Simulation summary

formula, symmetry, method, reflectance (λ = 450 nm) [%], reflectance (λ = 550 nm) [%], reflectance (λ = 633 nm) [%], reflectance (λ = 650 nm) [%]
Ca3Pd7As4, C2/m, r²SCAN, 41, 45, 46, 47
Sc3AuSi3, C2/m, r²SCAN, 48, 48, 46, 46
MgSnP, C2/m, r2SCAN+rVV10, 35, 31, 33, 33
RhS4, P21/c, r2SCAN+rVV10, 35, 35, 40, 40
ScAu2Zn2, P21/m, r²SCAN, 55, 58, 64, 65
Ba2MgAg3Bi4, P-4m2, r2SCAN+rVV10, 50, 45, 45, 45
L12 Cu3Ag, Pm-3m, r²SCAN, 56, 66, 76, 80
CaYAu4, Amm2, r²SCAN, 44, 62, 61, 60
Ti4SiN2S, P-6m2, r²SCAN, 48, 59, 60, 60
BaRu2Sb2, I4/mmm, r2SCAN+rVV10, 34, 49, 47, 47
IrAu3Zn4, P4/mmm, r²SCAN, 57, 68, 74, 75
Ca2PtZn5, Cmcm, r²SCAN, 65, 71, 71, 72
MoFeNi2, I4/mmm, r²SCAN, 62, 60, 59, 59
Ag5In3, Cmmm, r²SCAN, 75, 80, 82, 82
CuZn6Al2, C2/m, r²SCAN, 78, 77, 74, 74
La2Ru2Ga2B, C2/m, r²SCAN, 48, 47, 47, 47
MnCoZn, P3m1, r²SCAN, 51, 51, 53, 53
SrAuAl, P-6m2, r²SCAN, 61, 60, 68, 69
Pt2NiSn, I4/mmm, r²SCAN, 50, 58, 59, 59
Nb2W3Mo2, C2/m, r²SCAN, 57, 56, 59, 60
Fe2Zn, I41/amd, r²SCAN, 54, 62, 63, 63
HfIn2, Cmmm, r²SCAN, 58, 58, 57, 56
ZrTaCo, Fddd, r²SCAN, 54, 56, 61, 62
Ca3Ni2P3, Cmcm, r²SCAN, 41, 38, 41, 41